compound, symmetry, method, result
CsNa2Pb2Br7, I4/mmm, r2SCAN shifted to the HSE06 gap + SOC, refractive index at long wavelengths 2.14; electronic permittivity 4.58; refractive index at 589 nm 2.39; birefringence at long wavelengths 0.111; birefringence at 589 nm 0.190; onset of direct absorption at 1 per μm 1.62 eV
monoclinic Fr2Zn2S3, C2/m, r2SCAN+rVV10 shifted to the HSE06 gap, refractive index at long wavelengths 2.17; electronic permittivity 4.70; refractive index at 589 nm 2.26; birefringence at long wavelengths 0.064; birefringence at 589 nm 0.081; Abbe number 15
tetragonal RbGdSe4, P4/nbm, r2SCAN+rVV10 shifted to the HSE06 gap, refractive index at long wavelengths 2.59; electronic permittivity 6.73; refractive index at 589 nm 2.92; birefringence at long wavelengths 0.541; birefringence at 589 nm 0.798; onset of direct absorption at 1 per μm 2.25 eV
C7H10CuO10, P-1, r2SCAN+rVV10 shifted to the HSE06 gap, refractive index at long wavelengths 1.66; electronic permittivity 2.77; refractive index at 589 nm 1.69; birefringence at long wavelengths 0.345; birefringence at 589 nm 0.371; Abbe number 40